Calculated properties

KCu2MnCl8 [#2]
functional: r2SCAN+U+rVV10
net magnetization: 0.0 μB/atom

Cs2TlNiOF5 [#107]
functional: r2SCAN+U
net magnetization: 0.0 μB/atom

Mn2PuS4 [#63]
functional: r2SCAN meta-GGA
net magnetization: 2.0 μB/atom

MnV5(PO4)6 [#1]
functional: r2SCAN+U
net magnetization: 0.3 μB/atom

V3MnPd12 [#123]
functional: r2SCAN meta-GGA
net magnetization: 0.1 μB/atom

Fr3ZnF6 [#225]
functional: r2SCAN meta-GGA
net magnetization: 0.1 μB/atom

Rb2TlMoBr6 [#59]
functional: r2SCAN+U+rVV10
net magnetization: 0.0 μB/atom

Li2Pb2CuB4O10 [C2/c]
functional: r2SCAN meta-GGA
net magnetization: 0.0 μB/atom

Ti6NbBi [#38]
functional: r2SCAN meta-GGA
net magnetization: 0.0 μB/atom

C10H14Cl2CoN2O2 [P-1]
functional: r2SCAN+rVV10
net magnetization: 0.0 μB/atom

Zr2Co2Ni [#71]
functional: r2SCAN meta-GGA
net magnetization: 0.0 μB/atom

CrPd5P [#123]
functional: r2SCAN meta-GGA
net magnetization: 0.0 μB/atom